With DFT-r2SCAN, we obtain for UCoGa (space group P-62m) a 400–700 nm absorption cross section per volume of a sphere in water in the small-particle limit of 11 μm²/μm³ and a 700–1350 nm absorption cross section per volume of a sphere in water in the small-particle limit of 3.3 μm²/μm³.